Calculated properties

Hf on Y's site next to N on O's site in cubic Y2O3 in Ia-3 (charge 0, on the Y site with 6 O at 2.25 to 2.33 Å) was studied in r²SCAN (remark: such values missed their lab check, which had only other elements), where its initial-state Y 3d core-level binding energy shift relative to the pristine crystal for an atom 2.7 Å from the defect center equals -0.17 eV, its initial-state Y 3d core-level binding energy shift relative to the pristine crystal for an atom 2.8 Å from the defect center equals -0.16 eV, its initial-state Y 3d core-level binding energy shift relative to the pristine crystal for an atom 3.0 Å from the defect center equals -0.24 eV, its initial-state Y 3d core-level binding energy shift relative to the pristine crystal for an atom 3.6 Å from the defect center equals 0.07 eV, its initial-state Y 3d core-level binding energy shift relative to the pristine crystal for an atom 3.8 Å from the defect center equals 0.07 eV and its initial-state Y 3d core-level binding energy shift relative to the pristine crystal for an atom 4.0 Å from the defect center equals 0.05 eV.

The recoil ejection of Mo from the surface of (110)-oriented molybdenum with 4.8 × 10¹⁴ chlorine atoms/cm² added to its bare surface (Mo kicked along the outward surface normal, bonded to the surface by 10 Mo-Mo and 2 Mo-Cl bonds, 1.82 Å beneath the topmost atom, 0.84 nm² supercell, T = 0 K) was studied in r²SCAN (remark: this method missed its lab check on differences between elements' cohesive energies), where its E_removal (neutral Mo to infinite separation, unrelaxed) equals 6.92 eV.

Within PBEsol ΔSCF on r²SCAN+rVV10 geometries, an O atom (in C2H7O3Si; bonded to H and O; accepting an H bond from O, donating an H bond to O) of the adsorbed product of the step O-SiHMe2* + O3 → O-SiMe2(OOOH)* (earlier: SiH2Me2 binds at O-H and loses H as H2) on α-cristobalite SiO2(101) with 4.9 Q³ silanols/nm² (surface coverage 0.61 nm⁻²) (remark: its lab check passed, but had no case like this; the product may have lower forms; less sure, as electrons probably drifted into a level that the hole pulls down) is found to have a BE(O 1s) relative to E_vac of the surface prior to adsorption (single-line experimental calibration) of 539.30 eV and a ΔBE(O 1s) vs. the substrate peak of 1.36 eV.

Within r²SCAN+rVV10//rev-vdW-DF2, the dissociation of adsorbed H2 into 2 H adatoms on Rh(211) at an acetylacetonate coverage of 2.2 nm⁻² (1.78 nm² cell, acac: acetylacetonate) (remark: the same calculation in rev-vdW-DF2 missed its lab check on clean surfaces' barriers; the slab's lower magnetic state isn't used; the clean surface's cell may differ in width) is found to have a transition-state destabilisation relative to the clean surface, both energies referenced to the gas (positive = less stable) of 0.46 eV.

Within HSE06 ΔSCF on r²SCAN+rVV10 geometries, a Hf atom (in C6H18HfN3; bonded to 3 N, and to 2 O of the surface) of the adsorbed product of the step Hf(NMe2)4 → Hf(NMe2)3* + NMe2* on beta-Ga2O3 (010) (clean surface) (surface coverage 0.73 nm⁻²) (remark: not checked against measurements; the surface is metastable, as it has a lower form; the product may have lower forms; less sure for a transition metal in a compound) is found to have a Hf 4f7/2 CLS (reference: Hf bonded to 4 N in gas-phase TDMAHf) of 1.74 eV.

A Si atom (bonded to 3 H and N, and to O of the surface) of intact adsorbed trisilylamine on bare monoclinic ZrO2(-111) (coverage 0.75 per nm²) was studied in r²SCAN on r²SCAN+rVV10 geometries (remark: at best metastable, as a reacted form is lower), where its ground-state QTAIM charge of Si equals 2.84 e, its atoms-in-molecules (AIM) charge on Si with the core vacancy present and its charge counted equals 2.24 e and its ΔN_Bader of the adsorbate (core-hole state minus ground state, overestimates charge transfer) equals 0.34.

Within r²SCAN, interstitial Ni at the Ga core of the 90° Shockley partial in gallium(III) arsenide (GaAs) in F-43m, No. 216 (Burgers vector 1/6⟨112⟩, line along ⟨110⟩, glide plane (111), core structure: glide set, with the double-period reconstruction, one defect per 16.0 Å of line) (remark: not checked against measurements; includes the potential of a charged line, which depends on the cell) is found to have a core-site defect level (+2/+1) above bulk E_v of 0.50 eV and a core-site defect level (+1/0) above bulk E_v of 0.76 eV.

An O atom (bonded to 3 In and 1 Zn at 2.15 to 2.24 Å) in amorphous In-Ga-Zn-O (In:Ga:Zn = 4:1:1) (defect-free, melt-quenched sample 6) was studied in r²SCAN with semicore states (remark: such values missed their lab check; a learned potential made the glass), where its ¹⁷O NMR quadrupolar coupling parameter C_Q equals -0.93 MHz.

A Cl atom (in Cl2Ti; bonded to Ti; accepting an H bond from N; one of 2 alike) of the adsorbed product of the step N-TiCl3* + H → N-TiCl2* + HCl (earlier: TiCl4 binds at N-H and loses Cl as HCl) on (111) face of TiN with NH filling all positions of the missing next nitrogen layer (surface coverage 1.08 nm⁻²) was studied in r²SCAN on r²SCAN+rVV10 geometries (remark: an idealized termination; the product may have lower forms), where its ground-state QTAIM charge of Cl equals -0.67 e, its atoms-in-molecules (AIM) charge on Cl with the core vacancy present and its charge counted equals 0.01 e and its ΔN_Bader of the adsorbate (core-hole state minus ground state, overestimates charge transfer) equals 0.52.

Within r²SCAN+rVV10, Gd-doped tetragonal (P42/nmc) HfO2 with Gd on 12.5% of cation sites and compensating vacancies on 3.12% of O sites (Hf28Gd4O62 SQS supercell, one configuration, matched to the polar phase's (001) plane at +2% biaxial strain, own lowest-energy orientation) (remark: this method missed its lab check; the tetragonal cell is distorted, and is tetragonal only on average) is found to have a total energy relative to the ferroelectric orthorhombic (Pca2_1) film of 0.7 meV per formula unit.

the wet chemical oxidation of the In-As bond in InAs (cluster model In(OH)2(H2O)-AsH2) by aqueous Cl2 (stepwise oxidative pathway, 1 M etchant, 3 added explicit waters) was studied in B3LYP-D4/C-PCM (remark: this method missed its lab check; another path, with a much lower barrier, may be taken instead; rough, as its top isn't a saddle; the metal has fewer neighbors than in many solids, so may react far more easily than its film; the metal may hold too few waters; ωB97M-V's barriers on metals are below measured ones), where its Gibbs energy change at 25 °C on going from the structure at the foot of the ωB97M-V barrier to the one at its top equals 6.0 kJ/mol.

Within RPBE ΔSCF on r²SCAN+rVV10 geometries, a C atom (in C6H5CoO; bonded to O and Co, and to Cu of the surface) of the adsorbed product of the step CoCp(CO)2 → Co(C5H5)(CO)* + CO* on clean Cu(111) (surface coverage 1.14 nm⁻²) (remark: its lab check passed, but had no case like this; not fully relaxed in its magnetic state; the product may have lower forms) is found to have a C 1s BE (vs. E_F, one-point calibration to experiment) of 285.61 eV.

A Ga vacancy defect adjacent to O at the P position in zinc-blende gallium(III) phosphide (charge -2, atom: O with 3 Ga at 1.99 Å, part of the defect) was studied in r²SCAN, where its O Bader charge q (ground state) equals -1.16 e.

The reaction Al-N-H* + AlMe3 → Al-N-AlMe2* + CH4 (next cycle's ligand exchange; following N-H* + AlMe3 → N-AlMe2* + CH4 and then N-AlMe2* + NH3 → N-AlMe(NH2)* + CH4 and then N-AlMe(NH2)* + NH3 → N-Al(NH2)2* + CH4; the grafted Al is bonded to one N and two NH2 of the surface) on NH2/NH-terminated β-Si3N4(0001) (6.0 and 6.0 nm⁻², respectively) (A_cell = 1.50 nm²) was studied in rev-vdW-DF2//r²SCAN+rVV10 (remark: not checked against measurements), where its binding energy of the reactant to the surface (negative if bound) equals -1.62 eV.

Within binary-encounter-Bethe (BEB) theory on G0W0 levels//ωB97X-D3(BJ), gaseous TiF4(CO) (name: carbonyltetrafluorotitanium) (remark: not checked against measurements) is found to have an electron-impact ionization rate constant (Maxwellian EEDF, T_e = 2 eV) of 2.4e-17 m³/s, an electron-impact ionization rate constant (Maxwellian EEDF, T_e = 3 eV) of 4.4e-16 m³/s, an electron-impact ionization rate constant (Maxwellian EEDF, T_e = 5 eV) of 5.3e-15 m³/s and an electron-impact ionization rate constant (Maxwellian EEDF, T_e = 10 eV) of 4.3e-14 m³/s.

the W/o-ZrO2/W stack in short circuit ((001)-oriented Pca2_1 film, (110)-oriented metal) (film of 8 cation layers, bcc W adopting the film's in-plane lattice, abrupt interfaces, one polarization domain, polarization with cubic fluorite as the zero, top-interface outermost cations each with 1/2 O less and 1/2 N more, P oriented toward the top interface) was studied in PBEsol with a finer k-mesh on r²SCAN+rVV10 geometries (remark: not checked against measurements; includes any change in the interface's reconstruction), where its energy change from the stoichiometric interface (relative to O2 and N2 at 0 K, uncorrected) equals 1.80 eV per O replaced.

a single vanadium atom on the (0001) face of ruthenium was studied in r²SCAN+rVV10 (remark: the program warned about an electronic state), where its energy of the hcp hollow relative to the fcc hollow equals -0.451 eV.

Within r²SCAN, an O atom (bonded to 2 Ga and 1 Zn; 2.55 Å from the defect) at an O vacancy (charge 0; the missing O was bonded to 2 Ga and 1 Zn; nearest metals Ga at 1.5 Å, Ga at 1.5 Å, Zn at 2.3 Å, Ga at 2.9 Å and Ga at 3.3 Å) in amorphous Ga-Zn-O with Ga:Zn = 2:1 (remark: such values missed their lab check; a learned potential made the glass) is found to have a ¹⁷O NMR quadrupolar coupling parameter C_Q of 5.16 MHz and an EFG asymmetry parameter η of 0.23.

Within LAK on r²SCAN geometries, an O atom (bonded to 1 In and 3 Zn; 3.36 Å from the defect) at interstitial H (charge +1; as a hydroxyl; nearest metals Zn at 2.4 Å, Zn at 2.4 Å, Zn at 2.6 Å, In at 2.6 Å and In at 2.9 Å) in amorphous In-Zn-O with In:Zn = 1:3 (remark: such values missed their lab check; a learned potential made the glass) is found to have a ¹⁷O NMR quadrupolar coupling parameter C_Q of -1.33 MHz.

gaseous SiH3(OPh) (name: (phenoxy)silane) was studied in binary-encounter-Bethe (BEB) theory on G0W0 levels//ωB97X-D3(BJ) (remark: not checked against measurements), where its total electron ionization cross section at 10 eV equals 0.315 Å², its total electron ionization cross section at 12 eV equals 1.00 Å², its total electron ionization cross section at 15 eV equals 3.00 Å², its total electron ionization cross section at 20 eV equals 7.19 Å², its total electron ionization cross section at 30 eV equals 13.4 Å² and its total electron ionization cross section at 50 eV equals 18.5 Å².

Within r²SCAN, an O atom (bonded to 3 In and 1 Ga; 3.79 Å from the defect) at two interstitial H from a split H2 (charge 0; as one H on metal and a hydroxyl; the metals nearest to either H are Zn at 1.6 Å, Zn at 1.9 Å, Ga at 2.3 Å, Zn at 2.5 Å and In at 2.7 Å) in amorphous In-Ga-Zn-O (In:Ga:Zn = 3:1:2) (remark: not checked against measurements; a learned potential made the glass; includes a lasting rearrangement of the glass; with the core hole its sign may differ) is found to have an initial-state chemical shift of the O 1s binding energy from its mean in the defect-free film of 0.90 eV and an initial-state chemical shift of the O 1s XPS binding energy from the same atom's defect-free value of 0.20 eV.

Within r²SCAN+rVV10, the reaction H(surface) + HCl(g) → Cl(surface) + H2(g) on Ge(111), with one H on each top Ge atom, after replacing 4.8 H per nm² by Cl (1.25 nm² cell) (remark: this method missed its lab check on metals) is found to have an avg. reaction energy, zero to current coverage of -0.68 eV and an interval-averaged reaction energy (coverage from 2.4/nm² to the current coverage) of -0.62 eV.

The reaction Zn-O + H2S → Zn-SH + H-O of one molecule with one Zn-O bond in amorphous-phase InGaZnO4 (one representative bond (d = 1.92 Å), attacked Zn with 4 O neighbours, leaving O with 1 Ga, 1 Zn and 1 In neighbours at 110° and 113° to the bond) was studied in rev-vdW-DF2 on r²SCAN+rVV10 geometries (remark: the same calculation in r2SCAN+rVV10 missed its lab check on reaction energies; a learned potential made the glass; other bonds change too; the search is unsure in glasses with a metal), where its ΔE_rxn (vs. free molecule + empty glass, negative = favourable) equals 1.32 eV.

Within PBEsol on HSE06 geometries, La on Zr's site next to W on Hf's site in HfZrO4 in Pc (polar orthorhombic phase, Hf and Zr in alternate (001) planes, charge -3, spin 1, about C1 symmetry, nucleus: O with 1 Hf at 2.02 Å, 1 W at 2.10 Å and 1 La at 2.40 Å, 2.1 Å from the atom with the most spin) is found to have a ¹⁷O isotropic hyperfine coupling constant of -0.17 MHz, an A_dip(¹⁷O) (A∥ = A_iso + 2A_dip) of 2.37 MHz and a net unpaired spin inside the atomic Voronoi polyhedron of 0.092 electrons.